First-principles data

OFR2 predicts that a substitutional Sn impurity at the Co site (Sn(Co)) in tetragonal RhCo8S8 (I4/mmm, No. 139) (1/16 substitution) (remark: doubtful: it includes the strain energy of another functional's geometry) has a substitutional energy of 3.38 eV.
PBEsol+D3(BJ) predicts that a substitutional Be impurity at the Al site (Be(Al)) (site 4 of 4) in trigonal Ga2Al4P3As3 (P3m1, No. 156) (1/16 substitution) has a computed largest gap near EF of 1.111 eV and a computed energy separation between the highest filled and lowest empty states of 0.000 eV.
mBEEF gives a (1 1 0)-oriented surface of tetragonal MgSnBi2 (I-42d, No. 122) (t_film = 14.2 Å) (remark: doubtful: it includes the strain energy of another functional's geometry) a surface formation energy of 0.41 J/m^2.
M11 gives a substitutional Te impurity at the S site (Te(S)) (5-fold site) in monoclinic CsLiMgS2 (C2/m, No. 12) (1/12 substitution) a computed largest gap near EF of 7.895 eV and a computed energy separation between the highest filled and lowest empty states of 7.895 eV.
DFT-HSE06 predicts that a (0 1 0)-oriented surface of monoclinic In4NP2As (Cm, No. 8) (t_film = 10.1 Å) (remark: doubtful: it includes the strain energy of another functional's geometry) has a surface formation energy of 0.52 J/m^2.
PBEsol+DMFT predicts that Mg6VZnO8 (P4/mmm) has a highest long-lived on-site d-electron moment in the paramagnetic (PM) phase of 2.919 μ_B and a largest instantaneous d-shell magnetic moment of 2.991 μ_B.
optB88-vdW gives RbSnInCl6 (P312) (remark: doubtful: it includes the strain energy of another functional's geometry) a ΔHf of -1.54 eV/atom.
DFT-r2SCAN predicts that In7AlPSb7 (Pm) (remark: doubtful: it includes the strain energy of another functional's geometry) has a ΔHf of 0.01 eV/atom.
HSE06+D3(BJ) predicts that a free-standing 2D crystal of monoclinic VPtS2Se2 (C2/m, No. 12) (1 monolayer) has a maximum local spin moment of 1.329 μ_B.
HISS predicts that Cu2ZnAl2 (Pmmn) has a computed bandgap energy of 0.00 eV.
HSE06+D3 gives a free-standing 2D crystal of trigonal ScAgP2Se6 (P-31c, No. 163) (1 monolayer) an EA of 3.65 eV.
HSEsol gives the (11-20) surface of MgZnGa (P-6m2) (6.5 Å film) an average DOS within approximately ±0.2 eV of the Fermi level of 0.290 states/eV per atom.
DFT-PBEsol predicts that hexagonal WNi2 (P6/mmm, No. 191) (remark: without LO-TO splitting) has a maximum zone-center phonon frequency (no LO-TO splitting) of 329 cm-1.
DFT-HSE06 predicts that a substitutional Au impurity at the In site (Au(In)) in thortveitite-type indium disilicate (1/6 substitution) (remark: doubtful: two programs disagree under PBEsol) has a substitutional energy of 6.08 eV.
DFT-PBEsol gives a (10-10)-oriented surface of trigonal LiTl2TiCl6 (P-3m1, No. 164) (t_film = 17.8 Å) a surface formation energy of 0.07 J/m^2.
DFT-r2SCAN gives a substitutional Hg impurity at the Cu site (Hg(Cu)) in stannite copper zinc tin sulfide (1/8 substitution) a substitutional energy of 1.58 eV.